Computed values

When neutral indium on the hafnium site (In_Hf) (site 1 of 2) in CuInHf₂O₆ (R3) (40-atom simulation cell, with respect to the elemental phases) is calculated with PET-OMat-S+D3(BJ) (machine-learned potential), the defect formation enthalpy ΔHf is 5.78 eV.
When a neutral Ir-on-Ga antisite (13-fold site) in SrIrRh2Ga4 (R-3m) (32-atom cell, from the pure elements) is calculated with HSE06 (remark: doubtful: it includes the strain energy of another functional's geometry), the defect formation enthalpy ΔHf is 2.32 eV.
We ran PBEsol on a neutral B vacancy (site 2 of 3) in Ta2NbMoB4 (Amm2) (24-atom cell, from the pure elements) and found that its defect formation enthalpy ΔHf is 2.04 eV.
When a neutral vacancy on the niobium sublattice (V_Nb) (site 3 of 7) in ordered Ta₀.₀₆₂₅Nb₀.₉₃₇₅ (Cmmm) (32-atom simulation cell, Nb-rich chemical potentials) is calculated with HSE06 (remark: doubtful: it includes the strain energy of another functional's geometry), the defect formation enthalpy ΔHf is 3.08 eV.
We ran PBEsol on a neutral boron self-interstitial (Bᵢ) in Co₆BSi₂ (P-62m) (27-atom simulation cell, with respect to the elemental phases) and found that its defect formation enthalpy ΔHf is 1.37 eV.
We ran LDA on a neutral vacancy on the zinc sublattice (V_Zn) (site 1 of 2) in Mg₃Cd₂Zn₂O₇ (Cm) (42-atom simulation cell, with respect to the elemental phases) (remark: doubtful: it includes the strain energy of another functional's geometry) and found that its defect formation enthalpy ΔHf is 6.74 eV.
When a neutral Sb vacancy in Sc6Sb2P (P-62m) (27-atom cell, from the pure elements) is calculated with r2SCAN+rVV10, the defect formation enthalpy ΔHf is 4.09 eV.
We ran HSE06 on a neutral vacancy on the lanthanum sublattice (V_La) in La₃Co₂In₄ (P3) (27-atom simulation cell, with respect to the elemental phases) (remark: doubtful: it includes the strain energy of another functional's geometry) and found that its defect formation enthalpy ΔHf is -1.75 eV.
When a neutral vacancy on the niobium sublattice (V_Nb) in HfNbO₄ (P-42₁m) (24-atom simulation cell, with respect to the elemental phases) is calculated with r2SCAN (remark: doubtful: a missing or small moment may come from starting with too little spin, or none), the defect formation enthalpy ΔHf is 4.40 eV.
When a neutral Ga vacancy (site 6 of 6) in Ga6As5Sb (Pm) (48-atom cell, from the pure elements) is calculated with SOGGA (remark: doubtful: it includes the strain energy of another functional's geometry), the defect formation enthalpy ΔHf is 2.60 eV.
We ran MACE-MPA-0 (machine-learned potential) on neutral phosphorus on the boron site (P_B) in Ca₃BPO₃ (P6₃/mmc) (48-atom simulation cell, with respect to the elemental phases) and found that its defect formation enthalpy ΔHf is 1.90 eV.
When a neutral C interstitial in HfZn8 (I4/mmm) (27-atom cell, Hf-rich) is calculated with r2SCAN, the defect formation enthalpy ΔHf is 1.21 eV.
We ran PBEsol on neutral interstitial carbon (Cᵢ) in Ti₂Ta₅ (I4/mmm) (35-atom simulation cell, Ta-rich chemical potentials) (remark: doubtful: the cell's symmetry or starting geometry may have kept it from a lower structure) and found that its defect formation enthalpy ΔHf is -0.28 eV.
When a neutral Nb interstitial in SnZrNb2S8 (P2/m) (24-atom cell, from the pure elements) is calculated with optB86b-vdW (remark: doubtful: it includes the strain energy of another functional's geometry), the defect formation enthalpy ΔHf is -1.49 eV.
When a neutral Sr vacancy in Sr2NiH5 (I4mm) (32-atom cell, from the pure elements) is calculated with r2SCAN (remark: doubtful: a missing or small moment may come from starting with too little spin, or none), the defect formation enthalpy ΔHf is 1.82 eV.
When a neutral vacancy on the copper sublattice (V_Cu) in Pt₂NiCuAl₂ (R3m) (24-atom simulation cell, with respect to the elemental phases) is calculated with vdW-DF2 (remark: doubtful: it includes the strain energy of another functional's geometry), the defect formation enthalpy ΔHf is 0.07 eV.
When neutral interstitial carbon (Cᵢ) in Y₅PdAl₄ (P4/mmm) (40-atom simulation cell, with respect to the elemental phases) is calculated with PET-OMat-S (machine-learned potential), the defect formation enthalpy ΔHf is -0.34 eV.
When a neutral vacancy on the magnesium sublattice (V_Mg) (12-fold site) in CaMg₈Cu₄ (C2/m) (26-atom simulation cell, with respect to the elemental phases) is calculated with TM (remark: doubtful: it includes the strain energy of another functional's geometry), the defect formation enthalpy ΔHf is 1.18 eV.
When neutral iodine on the indium site (I_In) in K₂NaInI₄ (P2/m) (32-atom simulation cell, with respect to the elemental phases) is calculated with PBEsol, the defect formation enthalpy ΔHf is 0.95 eV.
We ran HSE06 on a neutral Mg-on-Pd antisite (site 1 of 3) in Ba2MgPd4In3 (P-4m2) (30-atom cell, from the pure elements) (remark: doubtful: it includes the strain energy of another functional's geometry) and found that its defect formation enthalpy ΔHf is 1.41 eV.
When a neutral vacancy on the lead sublattice (V_Pb) (site 1 of 2) in CaPb₄S₅ (Immm) (30-atom simulation cell, with respect to the elemental phases) is calculated with SCAN (remark: doubtful: it includes the strain energy of another functional's geometry), the defect formation enthalpy ΔHf is 2.72 eV.
When neutral gallium on the carbon site (Ga_C) in Ti₄GaC₂ (Cmcm) (42-atom simulation cell, with respect to the elemental phases) is calculated with SevenNet-l3i5 (machine-learned potential), the defect formation enthalpy ΔHf is 3.04 eV.
When neutral interstitial hydrogen (Hᵢ) in Ba₃Sc₂WO₉ (P-3m1) (30-atom simulation cell, with respect to the elemental phases) is calculated with r2SCAN+D3(BJ)-ATM, the defect formation enthalpy ΔHf is 1.38 eV.
We ran BEEF-vdW on a neutral vacancy on the palladium sublattice (V_Pd) in SrCa₈Pd₆ (R-3) (30-atom simulation cell, with respect to the elemental phases) (remark: doubtful: it includes the strain energy of another functional's geometry) and found that its defect formation enthalpy ΔHf is 1.76 eV.
When a neutral nitrogen self-interstitial (Nᵢ) in ordered In₀.₇₅Ga₀.₂₅N (P-4m2) (32-atom simulation cell, with respect to the elemental phases) is calculated with GAM (remark: doubtful: it includes the strain energy of another functional's geometry), the defect formation enthalpy ΔHf is 4.04 eV.
We ran HSE06 on a neutral vacancy on the gold sublattice (V_Au) in La₅Ru₂Au (Fmmm) (32-atom simulation cell, with respect to the elemental phases) (remark: doubtful: it includes the strain energy of another functional's geometry) and found that its defect formation enthalpy ΔHf is 2.16 eV.
We ran HSE06 on a neutral vacancy on the tellurium sublattice (V_Te) in CsTe₂O₆ (Fd-3m) (36-atom simulation cell, with respect to the elemental phases) (remark: doubtful: it includes the strain energy of another functional's geometry) and found that its defect formation enthalpy ΔHf is 9.10 eV.
We ran BEEF-vdW on a neutral vacancy on the tin sublattice (V_Sn) in ordered AgSn₀.₅Ge₀.₅Te₂ (Fmm2) (32-atom simulation cell, with respect to the elemental phases) (remark: doubtful: it includes the strain energy of another functional's geometry) and found that its defect formation enthalpy ΔHf is 0.66 eV.
We ran r2SCAN on a neutral vacancy on the bismuth sublattice (V_Bi) (site 1 of 2) in Ca₈AuBi₅ (I-4) (28-atom simulation cell, with respect to the elemental phases) and found that its defect formation enthalpy ΔHf is 2.85 eV.
We ran MACE-MPA-0 (machine-learned potential) on a neutral vacancy on the silver sublattice (V_Ag) in Ba₄PtAg₂ (P-1) (35-atom simulation cell, with respect to the elemental phases) and found that its defect formation enthalpy ΔHf is 0.58 eV.
When neutral interstitial lithium (Liᵢ) in GaB₄P₅ (R3m) (30-atom simulation cell, with respect to the elemental phases) is calculated with HSE06 (remark: doubtful: it includes the strain energy of another functional's geometry), the defect formation enthalpy ΔHf is 1.34 eV.
When a neutral vacancy on the tellurium sublattice (V_Te) (site 6 of 10) in ordered Mg₀.₁Cd₀.₁Zn₀.₈Te (P1) (40-atom simulation cell, with respect to the elemental phases) is calculated with PBEsol, the defect formation enthalpy ΔHf is 3.11 eV.